compound & symmetry & system & expt. & functional & remark & E_surf [J/m2] \\
\hline
FeMnVTi & F4̄3m & (211) face & - & DFT (r2SCAN) & - & 2.4 \\
Hf₂MgLu₅N₈ & C2/m & (110) face & - & DFT (r2SCAN) & - & 1.4 \\
Pb₅TlCs₆Br₁₈ & P1̄ & (111) face & - & r²SCAN+rVV10 & may be polar & 0.3 \\
NaSr4SiS4 & P-42m & (101) surface & - & DFT (r2SCAN) & - & 0.5 \\
TiRbO₃ & C2/m & (201̄) face & - & DFT (r2SCAN) & may be polar & 0.7 \\
CuPt₇Lu₆ & R3̄ & (32̄1̄2) face & - & DFT (r2SCAN) & - & 1.3 \\
Cu3Al4O8 & P21/c & (10-2) surface & - & r²SCAN+U & - & 1.3 \\
Al₈Be₄Mg₄LaSr₂NaN₁₆ & I4̄ & (210) face & - & DFT (r2SCAN) & - & 1.3 \\
Ga₂CaO₄ & Fd3̄m & (100) face, different surface termination & - & DFT (r2SCAN) & - & 0.8 \\
SiO₂ & Pm3̄m & (111) face & SiO2 (phase not stated): mean surface energy 0.287 J/m² & DFT (r2SCAN) & - & 0.7 \\
RbLa4InSb2Te2 & R-3m & (0001) surface & - & r²SCAN+rVV10 & - & 0.5 \\
BeMgF₄ & P3₁21 & (011̄2) face & - & r²SCAN+rVV10 & - & 0.5 \\
Ti₄Ca₂O₇ & I4/mmm & (001) face & - & DFT (r2SCAN) & - & 0.9 \\
BeLaB₃O₇ & Pc & (100) face & - & DFT (r2SCAN) & - & 1.4 \\
Bi₃Sr₅O & I4/mcm & (101) face & - & r²SCAN+rVV10 & perhaps lowered by a distortion & 0.7 \\
GdMgSn & I4/mmm & (114) surface & - & DFT (r2SCAN) & - & 1.0 \\